Simulation summary

r2SCAN with spin–orbit coupling predicts that holes in MgCdTe2 (P3m1) has a thermopower at 600 K for a doping level of 1e+18 cm⁻³ of 573 μV K⁻¹, a thermopower at 600 K for a doping level of 1e+19 cm⁻³ of 378 μV K⁻¹, a thermopower at 600 K for a doping level of 1e+20 cm⁻³ of 203 μV K⁻¹ and a thermopower at 600 K for a doping level of 1e+21 cm⁻³ of 66 μV K⁻¹.

r2SCAN with spin–orbit coupling gives negative charge carriers (e⁻) in Lu$_2$TiO$_5$ (C2/c) a thermopower at 600 K for a doping level of 1e+18 cm⁻³ of -789 μV K⁻¹, a thermopower at 600 K for a doping level of 1e+19 cm⁻³ of -590 μV K⁻¹, a thermopower at 600 K for a doping level of 1e+20 cm⁻³ of -392 μV K⁻¹ and a thermopower at 600 K for a doping level of 1e+21 cm⁻³ of -196 μV K⁻¹.

r2SCAN with spin–orbit coupling predicts that electrons in Mg6Sn2Si (Immm) (remark: The undoped crystal's own electrons and holes change the coefficient by 10 μV/K or more up to 10¹⁸ per cm³ at 300 K, up to 10¹⁹ at 600 K and up to 10²⁰ at 900 K, and the second set's often at heavier doping and lower temperature too. Those values hang on the gap, and on giving electrons and holes the same relaxation time. r2SCAN usually makes a gap too narrow. HSE06 gives these bands a gap of 0.26 eV) has a thermopower at 600 K for a doping level of 1e+18 cm⁻³ of -144 μV K⁻¹, a thermopower at 600 K for a doping level of 1e+19 cm⁻³ of -294 μV K⁻¹, a thermopower at 600 K for a doping level of 1e+20 cm⁻³ of -232 μV K⁻¹ and a thermopower at 600 K for a doping level of 1e+21 cm⁻³ of -79 μV K⁻¹.

r2SCAN with spin–orbit coupling gives positive charge carriers (holes) in BaHfV$_2$O$_8$ (P$\bar{3}$m1) a thermopower at 600 K for a doping level of 1e+18 cm⁻³ of 738 μV K⁻¹, a thermopower at 600 K for a doping level of 1e+19 cm⁻³ of 540 μV K⁻¹, a thermopower at 600 K for a doping level of 1e+20 cm⁻³ of 344 μV K⁻¹ and a thermopower at 600 K for a doping level of 1e+21 cm⁻³ of 170 μV K⁻¹.

HSE06 with spin–orbit coupling gives positive charge carriers (holes) in Bi$_4$TeS$_5$ (C2/m) a thermopower at 600 K for a doping level of 1e+18 cm⁻³ of -79 μV K⁻¹, a thermopower at 600 K for a doping level of 1e+19 cm⁻³ of 336 μV K⁻¹, a thermopower at 600 K for a doping level of 1e+20 cm⁻³ of 222 μV K⁻¹ and a thermopower at 600 K for a doping level of 1e+21 cm⁻³ of 76 μV K⁻¹.

r2SCAN with spin–orbit coupling gives positive charge carriers (holes) in Ag$_2$CdZn$_3$Ga$_2$S$_8$ (P1) a thermopower at 600 K for a doping level of 1e+18 cm⁻³ of 690 μV K⁻¹, a thermopower at 600 K for a doping level of 1e+19 cm⁻³ of 493 μV K⁻¹, a thermopower at 600 K for a doping level of 1e+20 cm⁻³ of 300 μV K⁻¹ and a thermopower at 600 K for a doping level of 1e+21 cm⁻³ of 131 μV K⁻¹.

HSE06 with spin–orbit coupling predicts that positive charge carriers (holes) in AgTaWO$_6$ (R3) has a thermopower at 600 K for a doping level of 1e+18 cm⁻³ of 809 μV K⁻¹, a thermopower at 600 K for a doping level of 1e+19 cm⁻³ of 611 μV K⁻¹, a thermopower at 600 K for a doping level of 1e+20 cm⁻³ of 412 μV K⁻¹ and a thermopower at 600 K for a doping level of 1e+21 cm⁻³ of 213 μV K⁻¹.

HSE06 with spin–orbit coupling predicts that negative charge carriers (e⁻) in RbPbPS$_4$ (P2$_1$2$_1$2$_1$) has a thermopower at 600 K for a doping level of 1e+18 cm⁻³ of -628 μV K⁻¹, a thermopower at 600 K for a doping level of 1e+19 cm⁻³ of -430 μV K⁻¹, a thermopower at 600 K for a doping level of 1e+20 cm⁻³ of -235 μV K⁻¹ and a thermopower at 600 K for a doping level of 1e+21 cm⁻³ of -84 μV K⁻¹.

HSE06 with spin–orbit coupling predicts that holes in BaSn2F6 (C2/c) has a thermopower at 600 K for a doping level of 1e+18 cm⁻³ of 749 μV K⁻¹, a thermopower at 600 K for a doping level of 1e+19 cm⁻³ of 551 μV K⁻¹, a thermopower at 600 K for a doping level of 1e+20 cm⁻³ of 353 μV K⁻¹ and a thermopower at 600 K for a doping level of 1e+21 cm⁻³ of 158 μV K⁻¹.

HSE06 with spin–orbit coupling predicts that holes in 3R-MoSe2 (R3m) has a thermopower at 600 K for a doping level of 1e+18 cm⁻³ of 572 μV K⁻¹, a thermopower at 600 K for a doping level of 1e+19 cm⁻³ of 375 μV K⁻¹, a thermopower at 600 K for a doping level of 1e+20 cm⁻³ of 191 μV K⁻¹ and a thermopower at 600 K for a doping level of 1e+21 cm⁻³ of 85 μV K⁻¹.

HSE06 with spin–orbit coupling predicts that electrons in Ba2HfTiO6 (P4mm) has a thermopower at 600 K for a doping level of 1e+18 cm⁻³ of -590 μV K⁻¹, a thermopower at 600 K for a doping level of 1e+19 cm⁻³ of -392 μV K⁻¹, a thermopower at 600 K for a doping level of 1e+20 cm⁻³ of -206 μV K⁻¹ and a thermopower at 600 K for a doping level of 1e+21 cm⁻³ of -85 μV K⁻¹.

r2SCAN with spin–orbit coupling predicts that holes in NaPO3NH3 (P63) (remark: The holes are so heavy that they may hop rather than move in bands, which the calculation assumes) has a thermopower at 600 K for a doping level of 1e+18 cm⁻³ of 835 μV K⁻¹, a thermopower at 600 K for a doping level of 1e+19 cm⁻³ of 637 μV K⁻¹, a thermopower at 600 K for a doping level of 1e+20 cm⁻³ of 438 μV K⁻¹ and a thermopower at 600 K for a doping level of 1e+21 cm⁻³ of 238 μV K⁻¹.

HSE06 with spin–orbit coupling gives positive charge carriers (holes) in CaTe$_3$O$_8$ (C2/c) a thermopower at 600 K for a doping level of 1e+18 cm⁻³ of 732 μV K⁻¹, a thermopower at 600 K for a doping level of 1e+19 cm⁻³ of 534 μV K⁻¹, a thermopower at 600 K for a doping level of 1e+20 cm⁻³ of 335 μV K⁻¹ and a thermopower at 600 K for a doping level of 1e+21 cm⁻³ of 133 μV K⁻¹.

r2SCAN with spin–orbit coupling predicts that negative charge carriers (e⁻) in Sr$_2$Ta$_2$O$_7$ (Cmcm) has a thermopower at 600 K for a doping level of 1e+18 cm⁻³ of -590 μV K⁻¹, a thermopower at 600 K for a doping level of 1e+19 cm⁻³ of -392 μV K⁻¹, a thermopower at 600 K for a doping level of 1e+20 cm⁻³ of -202 μV K⁻¹ and a thermopower at 600 K for a doping level of 1e+21 cm⁻³ of -79 μV K⁻¹.

HSE06 predicts that positive charge carriers (holes) in HoWO$_4$Cl (C2/m) has a thermopower at 600 K for a doping level of 1e+18 cm⁻³ of 747 μV K⁻¹, a thermopower at 600 K for a doping level of 1e+19 cm⁻³ of 549 μV K⁻¹, a thermopower at 600 K for a doping level of 1e+20 cm⁻³ of 349 μV K⁻¹ and a thermopower at 600 K for a doping level of 1e+21 cm⁻³ of 141 μV K⁻¹.

r2SCAN with spin–orbit coupling gives negative charge carriers (e⁻) in Ag$_3$PO$_4$ (Pmn2$_1$) (remark: The undoped crystal's own electrons and holes change the coefficient by 10 μV/K or more up to 10¹⁸ per cm³ at 600 K and up to 10¹⁹ at 900 K, and the second set's often at heavier doping and lower temperature too. Those values hang on the gap, and on giving electrons and holes the same relaxation time. r2SCAN usually makes a gap too narrow. HSE06 gives these bands a gap of 1.85 eV) a thermopower at 600 K for a doping level of 1e+18 cm⁻³ of -456 μV K⁻¹, a thermopower at 600 K for a doping level of 1e+19 cm⁻³ of -277 μV K⁻¹ and a thermopower at 600 K for a doping level of 1e+20 cm⁻³ of -110 μV K⁻¹.